Relaxed structures from a DFT study of vanadium (V, which isn't a vacancy) on Si's site next to a vacancy of C in SiC (P63mc)

They can include metastable forms and reference structures, such as a clean host or a free molecule. Learned potentials proposed many of the starting structures, and made any amorphous part.

A periodic cell (C199Si199V, charge +1, net moment 2 μB), relaxed in r2SCAN:
399
Lattice="15.3893 0 0 -7.6947 13.3275 0 0 0 20.1545" pbc="T T T"
Si -3.078 10.674 0.016
Si -4.607 13.322 0.016
Si -1.55 13.322 0.016
C 3.051 0.016 1.911
C 6.182 0.016 1.911
C 9.242 0 1.888
C 12.311 0.001 1.887
C 15.379 0 1.888
C -1.54 2.666 1.888
C 1.534 2.674 1.888
C 4.616 2.672 1.888
C 7.698 2.674 1.888
C 10.772 2.666 1.888
C -3.078 5.331 1.888
C -0.001 5.331 1.887
C 3.077 5.333 1.888
C 6.155 5.333 1.888
C 9.233 5.331 1.887
C -1.534 7.989 1.888
C 1.54 7.996 1.888
C 4.616 7.997 1.888
C 7.692 7.996 1.888
C 10.767 7.989 1.888
C -3.078 10.632 1.911
C 0.005 10.659 1.888
C 3.079 10.661 1.888
C 6.153 10.661 1.888
C 9.228 10.659 1.888
Si -0.002 1.778 2.514
Si 3.074 1.787 2.507
Si 6.158 1.787 2.507
Si 9.235 1.778 2.514
Si 12.311 1.777 2.516
Si -1.539 4.443 2.516
Si 1.538 4.448 2.514
Si 4.616 4.448 2.515
Si 7.694 4.448 2.514
Si 10.772 4.443 2.516
Si -3.078 7.106 2.514
Si 0.003 7.106 2.514
Si 3.079 7.109 2.517
Si 6.154 7.109 2.517
Si 9.229 7.106 2.514
Si -4.624 9.766 2.507
Si -1.533 9.766 2.507
Si 1.543 9.771 2.515
Si 4.616 9.772 2.517
Si 7.69 9.771 2.515
Si -6.166 12.437 2.507
Si 0.01 12.437 2.507
Si 3.082 12.437 2.514
Si 6.151 12.437 2.514
V -3.078 12.439 2.803
C 0.001 1.777 4.414
C 3.088 1.785 4.41
C 6.145 1.785 4.41
C 9.232 1.777 4.414
C 12.311 1.777 4.414
C -1.539 4.443 4.414
C 1.541 4.444 4.413
C 4.616 4.447 4.414
C 7.692 4.444 4.413
C 10.772 4.443 4.414
C -3.078 7.11 4.414
C 0.002 7.11 4.413
C 3.078 7.109 4.414
C 6.155 7.109 4.414
C 9.23 7.11 4.413
C -4.629 9.779 4.41
C -1.528 9.779 4.41
C 1.542 9.772 4.414
C 4.616 9.773 4.414
C 7.691 9.772 4.414
C -6.158 12.427 4.41
C 0.001 12.427 4.41
C 3.077 12.436 4.413
C 6.155 12.437 4.413
Si 3.018 0.035 5.045
Si 6.214 0.034 5.045
Si 9.246 0.008 5.044
Si 12.311 0.003 5.041
Si 15.375 0.008 5.044
Si 1.525 2.674 5.044
Si 4.616 2.683 5.045
Si 7.707 2.674 5.044
Si 10.775 2.668 5.038
Si 13.847 2.668 5.038
Si -0.003 5.33 5.041
Si 3.078 5.336 5.04
Si 6.154 5.336 5.04
Si 9.236 5.33 5.041
Si 12.311 5.328 5.038
Si -1.539 7.982 5.044
Si 1.542 7.995 5.04
Si 4.616 7.997 5.039
Si 7.69 7.995 5.04
Si 10.772 7.982 5.044
Si -3.078 10.594 5.045
Si 0.014 10.654 5.045
Si 3.081 10.66 5.04
Si 6.152 10.66 5.04
Si 9.218 10.654 5.045
C 0 0 6.927
C 9.232 0 6.927
C 12.311 0 6.928
C -1.539 2.666 6.927
C 1.539 2.666 6.927
C 4.616 2.668 6.927
C 7.693 2.666 6.927
C 10.772 2.666 6.927
C -3.078 5.332 6.927
C 0 5.331 6.928
C 3.077 5.332 6.927
C 6.155 5.332 6.927
C 9.233 5.331 6.928
C -4.618 7.998 6.927
C -1.539 7.998 6.927
C 1.539 7.997 6.927
C 4.616 7.997 6.928
C 7.693 7.997 6.927
C -3.078 10.677 6.911
C 0.002 10.661 6.927
C 3.078 10.662 6.927
C 6.155 10.662 6.927
C 9.231 10.661 6.927
C -4.605 13.321 6.911
C -1.552 13.321 6.911
Si 1.531 0.893 7.557
Si 4.616 0.898 7.559
Si 7.702 0.893 7.557
Si 10.775 0.891 7.562
Si 13.847 0.891 7.562
Si -0.004 3.556 7.562
Si 3.077 3.559 7.562
Si 6.156 3.559 7.562
Si 9.236 3.556 7.562
Si 12.311 3.554 7.56
Si -1.54 6.217 7.562
Si 1.539 6.22 7.561
Si 4.616 6.221 7.561
Si 7.694 6.22 7.561
Si 10.772 6.217 7.562
Si -3.078 8.877 7.557
Si 0.003 8.882 7.562
Si 3.079 8.885 7.561
Si 6.154 8.885 7.561
Si 9.229 8.882 7.562
Si -4.625 11.547 7.559
Si -1.532 11.547 7.559
Si 1.543 11.549 7.562
Si 7.69 11.549 7.562
Si 4.616 11.55 7.561
C 1.542 0.887 9.448
C 4.616 0.888 9.448
C 7.691 0.887 9.448
C -3.078 8.889 9.448
C -4.617 11.551 9.448
C -1.54 11.551 9.448
C 10.771 0.889 9.454
C 13.85 0.889 9.454
C 0 3.554 9.454
C 3.078 3.555 9.453
C 6.155 3.555 9.453
C 9.233 3.554 9.454
C 12.311 3.554 9.454
C -1.54 6.22 9.454
C 1.538 6.22 9.454
C 4.616 6.22 9.454
C 7.694 6.22 9.454
C 10.772 6.22 9.454
C 0 8.885 9.453
C 3.077 8.885 9.454
C 6.155 8.885 9.454
C 9.233 8.885 9.453
C 1.539 11.55 9.453
C 4.616 11.551 9.454
C 7.694 11.551 9.453
Si 3.078 0 10.078
Si 6.154 0 10.078
Si 9.234 -0.001 10.078
Si 12.311 0 10.08
Si 15.388 -0.001 10.078
Si -1.54 2.666 10.08
Si 1.539 2.667 10.078
Si 4.616 2.668 10.079
Si 7.693 2.667 10.078
Si 10.772 2.666 10.08
Si -3.078 5.331 10.08
Si 0 5.332 10.08
Si 3.078 5.333 10.08
Si 6.155 5.333 10.08
Si 9.232 5.332 10.08
Si -1.538 7.997 10.078
Si 1.54 7.996 10.08
Si 4.616 7.997 10.08
Si 7.693 7.996 10.08
Si 10.771 7.997 10.078
Si -3.078 10.663 10.078
Si 0.001 10.662 10.079
Si 3.078 10.661 10.08
Si 6.154 10.662 10.08
Si 9.232 10.662 10.079
C 0.001 0.001 11.965
C 3.078 0 11.964
C 6.155 0 11.964
C 9.232 0.001 11.965
C 12.311 0.001 11.966
C -1.539 2.666 11.966
C 1.539 2.665 11.965
C 4.616 2.665 11.965
C 7.694 2.665 11.965
C 10.772 2.666 11.966
C -3.078 5.331 11.966
C -0.001 5.331 11.966
C 3.077 5.331 11.966
C 6.155 5.331 11.966
C 9.233 5.331 11.966
C -4.617 7.998 11.965
C -1.54 7.998 11.965
C 1.538 7.997 11.967
C 4.616 7.997 11.967
C 7.694 7.997 11.966
C -6.155 10.663 11.965
C -3.078 10.663 11.964
C -0.001 10.663 11.965
C 3.077 10.663 11.966
C 6.155 10.663 11.966
Si -0.001 1.777 12.598
Si 3.077 1.777 12.598
Si 6.155 1.777 12.598
Si 9.233 1.777 12.598
Si 12.311 1.777 12.598
Si -1.54 4.443 12.598
Si 1.538 4.443 12.598
Si 4.616 4.443 12.598
Si 7.694 4.443 12.598
Si 10.772 4.443 12.598
Si -3.078 7.108 12.598
Si -0.001 7.109 12.598
Si 3.077 7.108 12.598
Si 6.155 7.108 12.598
Si 9.233 7.109 12.598
Si -4.617 9.774 12.598
Si -1.54 9.774 12.598
Si 1.538 9.774 12.598
Si 4.616 9.774 12.598
Si 7.694 9.774 12.598
Si -6.156 12.439 12.598
Si -3.078 12.439 12.598
Si -0.001 12.439 12.598
Si 3.077 12.44 12.598
Si 6.155 12.44 12.598
C 0 1.777 14.492
C 3.077 1.777 14.492
C 6.155 1.777 14.492
C 9.233 1.777 14.492
C 12.311 1.777 14.492
C -1.54 4.443 14.492
C 1.538 4.442 14.492
C 4.616 4.442 14.493
C 7.694 4.442 14.492
C 10.772 4.443 14.492
C -3.078 7.109 14.492
C -0.001 7.109 14.492
C 3.077 7.108 14.492
C 6.155 7.108 14.492
C 9.234 7.109 14.492
C -4.617 9.774 14.492
C -1.54 9.774 14.492
C 1.538 9.774 14.493
C 4.616 9.774 14.492
C 7.695 9.774 14.493
C -6.156 12.44 14.492
C -3.078 12.439 14.492
C -0.001 12.44 14.492
C 3.077 12.44 14.492
C 6.156 12.44 14.492
Si 0 0.001 15.116
Si 3.078 0 15.117
Si 6.155 0 15.117
Si 9.232 0.001 15.116
Si 12.311 0.001 15.115
Si -1.54 2.666 15.115
Si 1.538 2.665 15.116
Si 4.616 2.665 15.117
Si 7.694 2.665 15.116
Si 10.772 2.666 15.115
Si -3.078 5.331 15.115
Si -0.001 5.331 15.115
Si 3.077 5.331 15.115
Si 6.155 5.331 15.115
Si 9.233 5.331 15.115
Si -4.617 7.997 15.116
Si -1.54 7.997 15.116
Si 1.538 7.997 15.115
Si 4.616 7.997 15.115
Si 7.694 7.997 15.115
Si -6.156 10.663 15.117
Si -3.078 10.663 15.117
Si -0.001 10.663 15.117
Si 3.077 10.663 15.115
Si 6.155 10.663 15.115
C 0.001 0.001 17.006
C 3.078 0 17.008
C 6.154 0 17.008
C 9.232 0.001 17.006
C 12.311 0 17.004
C -1.539 2.666 17.004
C 1.539 2.665 17.006
C 4.616 2.665 17.007
C 7.694 2.665 17.006
C 10.772 2.666 17.004
C -3.078 5.331 17.004
C -0.001 5.331 17.004
C 3.077 5.331 17.005
C 6.155 5.331 17.005
C 9.233 5.331 17.004
C -4.617 7.998 17.006
C -1.54 7.998 17.006
C 1.538 7.997 17.005
C 4.616 7.997 17.004
C 7.694 7.997 17.005
C -6.155 10.663 17.007
C -3.078 10.663 17.008
C -0.002 10.663 17.007
C 3.077 10.663 17.005
C 6.155 10.663 17.005
Si 1.541 0.888 17.638
Si 4.616 0.888 17.639
Si 7.692 0.888 17.638
Si 10.772 0.889 17.633
Si 13.85 0.889 17.633
Si -0.001 3.554 17.633
Si 3.077 3.554 17.634
Si 6.155 3.554 17.634
Si 9.233 3.554 17.633
Si 12.311 3.554 17.633
Si -1.54 6.22 17.633
Si 1.538 6.22 17.633
Si 4.616 6.22 17.633
Si 7.694 6.22 17.633
Si 10.772 6.22 17.633
Si -3.078 8.888 17.638
Si -0.001 8.885 17.634
Si 3.077 8.885 17.633
Si 6.155 8.885 17.633
Si 9.233 8.885 17.634
Si -4.617 11.551 17.639
Si -1.54 11.551 17.639
Si 1.538 11.551 17.634
Si 4.616 11.551 17.633
Si 7.694 11.551 17.634
C 1.543 0.886 19.537
C 4.616 0.888 19.539
C 7.69 0.886 19.537
C 10.772 0.889 19.53
C 13.85 0.889 19.53
C -0.001 3.554 19.53
C 3.077 3.555 19.531
C 6.155 3.555 19.531
C 9.233 3.554 19.53
C 12.311 3.554 19.53
C -1.54 6.22 19.53
C 1.538 6.22 19.53
C 4.616 6.22 19.53
C 7.694 6.22 19.53
C 10.772 6.22 19.53
C -3.078 8.891 19.537
C 0 8.885 19.531
C 3.077 8.885 19.53
C 6.155 8.885 19.53
C 9.233 8.885 19.531
C -4.617 11.551 19.539
C -1.54 11.551 19.539
C 1.539 11.551 19.531
C 4.616 11.551 19.53
C 7.694 11.551 19.531
Si -0.001 0 20.15
Si 9.233 0 20.15
Si 12.311 0 20.15
Si -1.54 2.666 20.151
Si 1.538 2.666 20.15
Si 4.616 2.668 20.15
Si 7.694 2.666 20.15
Si 10.772 2.666 20.151
Si -3.078 5.331 20.151
Si -0.001 5.331 20.15
Si 3.077 5.332 20.151
Si 6.155 5.332 20.151
Si 9.233 5.331 20.15
Si -4.617 7.997 20.15
Si -1.539 7.997 20.15
Si 1.539 7.997 20.151
Si 4.616 7.997 20.151
Si 7.693 7.997 20.151
Si 0.001 10.661 20.15
Si 3.078 10.662 20.151
Si 6.155 10.662 20.151
Si 9.231 10.661 20.15

A periodic cell (C199Si199V, net moment 1 μB), relaxed in r2SCAN:
399
Lattice="15.3893 0 0 -7.6947 13.3275 0 0 0 20.1545" pbc="T T T"
Si 0.002 0 0.001
Si 9.236 0.003 0
Si -1.537 2.667 -0.001
Si 1.541 2.664 0.002
Si 4.618 2.666 0.004
Si 7.698 2.667 0
Si -3.076 5.333 -0.001
Si 0.001 5.332 -0.001
Si 3.079 5.331 -0.001
Si 6.157 5.331 -0.001
Si -4.616 7.999 0.001
Si -1.539 8 0.002
Si 1.539 7.998 -0.001
Si 4.617 7.997 -0.001
Si 7.695 7.996 -0.001
Si -6.157 10.662 0.004
Si -3.079 10.68 0.042
Si 0.001 10.664 0.004
Si 3.078 10.664 -0.001
Si 6.155 10.663 -0.001
Si -4.602 13.318 0.042
Si -1.549 13.322 0.046
C 3.058 0.01 1.936
C 6.19 0.02 1.941
C 9.253 0.003 1.886
C 12.315 0.002 1.886
C -1.536 2.667 1.889
C 1.538 2.674 1.892
C 4.62 2.671 1.889
C 7.707 2.681 1.886
C 10.778 2.669 1.887
C -3.076 5.333 1.889
C 0.002 5.332 1.889
C 3.079 5.333 1.889
C 6.157 5.333 1.889
C 9.237 5.333 1.886
C -1.532 7.992 1.892
C 1.541 7.997 1.889
C 4.616 7.996 1.889
C 7.692 7.995 1.889
C 10.766 7.99 1.889
C -3.079 10.641 1.936
C 0.006 10.662 1.889
C 3.08 10.662 1.889
C 6.152 10.661 1.889
C 9.226 10.658 1.891
C 7.685 13.326 1.889
Si 0.002 1.776 2.517
Si 3.079 1.779 2.517
Si 6.17 1.794 2.52
Si 9.239 1.781 2.516
Si 12.314 1.778 2.517
Si -1.537 4.444 2.517
Si 1.54 4.445 2.517
Si 4.618 4.444 2.517
Si 7.7 4.45 2.517
Si 10.775 4.445 2.517
Si -3.078 7.11 2.517
Si 0.002 7.108 2.517
Si 3.078 7.108 2.518
Si 6.153 7.107 2.518
Si 9.231 7.106 2.517
Si -4.625 9.767 2.52
Si -1.536 9.774 2.517
Si 1.54 9.774 2.517
Si 4.615 9.772 2.518
Si 7.688 9.77 2.517
Si -6.165 12.436 2.52
Si 0.021 12.443 2.52
Si 3.086 12.44 2.517
Si 6.152 12.438 2.517
V -3.068 12.445 2.908
C 0.002 1.772 4.415
C 3.098 1.759 4.413
C 6.175 1.821 4.408
C 9.242 1.782 4.414
C 12.316 1.778 4.414
C -1.538 4.444 4.415
C 1.542 4.437 4.415
C 4.614 4.443 4.414
C 10.775 4.446 4.414
C 7.7 4.453 4.414
C -3.081 7.113 4.415
C -0.003 7.114 4.415
C 3.074 7.106 4.415
C 6.149 7.104 4.415
C 9.226 7.104 4.415
C -4.657 9.751 4.416
C -1.545 9.801 4.413
C 1.538 9.772 4.414
C 4.61 9.77 4.415
C 7.676 9.763 4.414
C -6.197 12.416 4.415
C 0.049 12.434 4.408
C 3.09 12.439 4.414
C 6.148 12.435 4.415
Si 6.171 0.008 4.933
Si 9.253 0.006 5.038
Si 12.313 0.002 5.039
Si -1.537 2.667 5.037
Si 1.539 2.656 5.041
Si 4.628 2.668 5.038
Si 7.709 2.68 5.038
Si 10.778 2.669 5.037
Si -3.076 5.333 5.037
Si -0.001 5.331 5.039
Si 3.079 5.331 5.038
Si 6.155 5.33 5.037
Si 9.235 5.332 5.039
Si -1.547 8.002 5.041
Si 1.539 7.998 5.038
Si 4.613 7.994 5.038
Si 7.686 7.989 5.038
Si 10.761 7.982 5.043
Si 9.202 10.645 5.042
Si -3.132 10.653 5.007
Si 0.008 10.671 5.038
Si 3.076 10.663 5.037
Si 6.145 10.658 5.038
Si -4.652 13.285 5.006
Si 7.675 13.326 5.043
C 9.237 0.002 6.925
C 12.311 0.001 6.929
C -1.538 2.666 6.927
C 1.541 2.661 6.925
C 4.617 2.664 6.923
C 7.697 2.668 6.925
C 10.775 2.667 6.927
C -3.077 5.332 6.927
C 0 5.331 6.928
C 3.077 5.33 6.927
C 6.154 5.329 6.927
C 9.234 5.331 6.929
C -1.542 8.001 6.925
C 1.537 7.997 6.927
C 4.614 7.995 6.928
C 7.69 7.993 6.928
C 10.768 7.995 6.928
C -3.089 10.677 6.898
C -0.001 10.664 6.923
C 3.076 10.662 6.927
C 6.15 10.66 6.928
C 9.224 10.657 6.929
C -4.609 13.31 6.898
C -1.551 13.321 6.87
C 7.69 13.325 6.928
Si 1.539 0.884 7.545
Si 4.621 0.882 7.533
Si 7.687 0.884 7.532
Si -3.082 8.887 7.545
Si -1.542 11.558 7.533
Si 10.772 0.891 7.559
Si 13.848 0.89 7.561
Si 0 3.553 7.558
Si 3.08 3.552 7.556
Si 6.157 3.553 7.556
Si 9.235 3.553 7.559
Si 12.312 3.555 7.558
Si -1.54 6.22 7.558
Si 1.539 6.22 7.558
Si 4.616 6.218 7.558
Si 7.693 6.217 7.559
Si 10.772 6.217 7.561
Si 0 8.888 7.556
Si 3.076 8.885 7.558
Si 6.152 8.883 7.559
Si 9.227 8.881 7.56
Si -4.627 11.545 7.553
Si 7.687 11.548 7.56
Si 1.538 11.552 7.556
Si 4.613 11.551 7.559
C 1.542 0.885 9.443
C 4.616 0.884 9.436
C 7.689 0.885 9.437
C -3.08 8.89 9.443
C -4.62 11.549 9.447
C -1.543 11.552 9.436
C 10.772 0.889 9.454
C 13.85 0.889 9.455
C 0.001 3.553 9.453
C 3.078 3.553 9.451
C 6.155 3.553 9.451
C 9.234 3.553 9.454
C 12.312 3.555 9.454
C -1.539 6.221 9.453
C 1.539 6.22 9.454
C 4.616 6.219 9.454
C 7.693 6.218 9.454
C 10.772 6.219 9.455
C -0.001 8.886 9.451
C 3.076 8.885 9.454
C 6.154 8.884 9.454
C 9.231 8.884 9.454
C 7.692 11.549 9.454
C 1.537 11.551 9.451
C 4.615 11.551 9.454
Si 0 -0.001 10.075
Si 6.153 -0.001 10.067
Si 9.229 0.001 10.071
Si 12.31 0 10.078
Si -1.539 2.666 10.078
Si 1.54 2.664 10.073
Si 4.617 2.662 10.07
Si 7.693 2.662 10.071
Si 10.772 2.666 10.078
Si -3.078 5.331 10.078
Si 0 5.331 10.077
Si 3.077 5.33 10.077
Si 6.155 5.329 10.077
Si 9.233 5.33 10.078
Si -4.618 7.998 10.075
Si -1.54 7.999 10.073
Si 1.538 7.997 10.077
Si 4.615 7.996 10.078
Si 7.692 7.995 10.078
Si -3.079 10.665 10.071
Si -0.004 10.664 10.07
Si 3.076 10.662 10.077
Si 6.153 10.661 10.078
Si 9.231 10.661 10.077
Si -4.615 13.326 10.071
C 0.001 0 11.964
C 3.078 -0.001 11.961
C 6.154 -0.001 11.959
C 9.231 0.001 11.962
C 12.311 0 11.966
C -1.539 2.666 11.966
C 1.539 2.664 11.963
C 4.616 2.663 11.962
C 7.694 2.663 11.962
C 10.772 2.666 11.966
C -3.078 5.332 11.966
C -0.001 5.331 11.966
C 3.077 5.33 11.966
C 6.155 5.33 11.966
C 9.233 5.331 11.966
C -4.617 7.998 11.964
C -1.541 7.998 11.963
C 1.537 7.997 11.966
C 4.616 7.996 11.966
C 7.694 7.996 11.967
C -6.156 10.662 11.966
C -3.078 10.663 11.961
C -0.003 10.663 11.962
C 3.076 10.662 11.966
C 6.155 10.662 11.967
Si 0 1.777 12.597
Si 3.078 1.775 12.596
Si 6.155 1.775 12.595
Si 9.233 1.777 12.596
Si 12.311 1.777 12.597
Si -1.539 4.443 12.597
Si 1.538 4.441 12.596
Si 4.616 4.44 12.596
Si 7.694 4.441 12.596
Si 10.772 4.443 12.597
Si -3.078 7.109 12.597
Si -0.002 7.109 12.596
Si 3.077 7.108 12.597
Si 6.155 7.107 12.597
Si 9.234 7.108 12.597
Si -4.617 9.775 12.597
Si -1.54 9.775 12.596
Si 1.536 9.775 12.596
Si 4.615 9.774 12.597
Si 7.694 9.774 12.598
Si -6.155 12.439 12.597
Si -3.078 12.439 12.595
Si -0.002 12.44 12.595
Si 3.076 12.44 12.596
Si 6.156 12.439 12.597
C 0.001 1.777 14.492
C 3.078 1.776 14.493
C 6.155 1.776 14.492
C 9.233 1.777 14.492
C 12.312 1.777 14.492
C -1.539 4.443 14.492
C 1.539 4.441 14.492
C 4.616 4.44 14.492
C 7.695 4.441 14.492
C 10.773 4.443 14.492
C -3.078 7.109 14.492
C -0.002 7.109 14.492
C 3.077 7.108 14.492
C 6.155 7.108 14.493
C 9.234 7.109 14.493
C -4.616 9.775 14.493
C -1.54 9.775 14.493
C 1.537 9.775 14.492
C 4.616 9.774 14.493
C 7.695 9.774 14.494
C -6.154 12.44 14.493
C -3.078 12.439 14.493
C -0.002 12.44 14.492
C 3.077 12.44 14.492
C 6.157 12.44 14.493
Si 0.002 0.001 15.118
Si 3.079 0 15.121
Si 6.155 0 15.12
Si 9.232 0.001 15.117
Si 12.311 0 15.115
Si -1.538 2.666 15.116
Si 1.539 2.664 15.118
Si 4.617 2.663 15.119
Si 7.694 2.664 15.117
Si 10.773 2.666 15.115
Si -3.078 5.332 15.116
Si 0 5.331 15.116
Si 3.078 5.33 15.116
Si 6.156 5.33 15.116
Si 9.234 5.331 15.115
Si -4.616 7.998 15.118
Si -1.54 7.998 15.118
Si 1.538 7.997 15.116
Si 4.616 7.997 15.116
Si 7.695 7.997 15.116
Si -6.154 10.663 15.119
Si -3.078 10.664 15.121
Si -0.002 10.664 15.119
Si 3.077 10.663 15.116
Si 6.156 10.663 15.116
C 0.003 0.001 17.008
C 3.08 -0.001 17.012
C 6.155 0 17.012
C 9.232 0.001 17.007
C 12.312 0.001 17.004
C -1.538 2.666 17.004
C 1.54 2.664 17.008
C 4.617 2.663 17.01
C 7.695 2.664 17.007
C 10.774 2.666 17.003
C -3.077 5.332 17.004
C 0 5.332 17.005
C 3.078 5.331 17.005
C 6.156 5.331 17.005
C 9.234 5.332 17.004
C -4.615 7.999 17.008
C -1.54 7.999 17.008
C 1.538 7.998 17.005
C 4.617 7.997 17.005
C 7.695 7.997 17.005
C -6.154 10.664 17.009
C -3.078 10.665 17.012
C -0.002 10.664 17.01
C 3.077 10.663 17.005
C 6.156 10.663 17.005
Si 1.544 0.886 17.646
Si 7.691 0.887 17.645
Si 10.773 0.89 17.634
Si 13.852 0.889 17.635
Si 0.001 3.554 17.636
Si 3.079 3.553 17.638
Si 6.156 3.553 17.637
Si 9.234 3.554 17.634
Si 12.313 3.555 17.634
Si -1.539 6.221 17.636
Si 1.539 6.22 17.635
Si 4.617 6.219 17.635
Si 7.695 6.22 17.635
Si 10.774 6.221 17.635
Si -3.078 8.891 17.646
Si 0 8.887 17.638
Si 3.078 8.886 17.635
Si 6.156 8.885 17.635
Si 9.234 8.886 17.638
Si -4.615 11.552 17.649
Si 1.538 11.552 17.637
Si 4.617 11.551 17.635
Si 7.695 11.551 17.638
Si 4.618 0.886 17.65
Si -1.541 11.553 17.65
C 1.547 0.884 19.545
C 7.69 0.886 19.544
C 10.775 0.891 19.529
C 13.853 0.89 19.53
C 0.002 3.554 19.531
C 3.079 3.554 19.533
C 6.157 3.554 19.532
C 9.236 3.555 19.529
C 12.314 3.556 19.53
C -1.538 6.222 19.531
C 1.54 6.22 19.531
C 4.617 6.22 19.531
C 7.695 6.22 19.53
C 10.774 6.221 19.53
C -3.078 8.895 19.545
C 0.001 8.887 19.533
C 3.078 8.886 19.531
C 6.155 8.885 19.531
C 9.233 8.885 19.533
C -4.616 11.551 19.548
C 1.54 11.552 19.532
C 4.617 11.552 19.53
C 7.694 11.551 19.533
C 4.618 0.886 19.55
C -1.541 11.553 19.55
Si 12.313 0.002 20.152
Si 10.775 2.667 20.152
Si 9.236 5.332 20.152
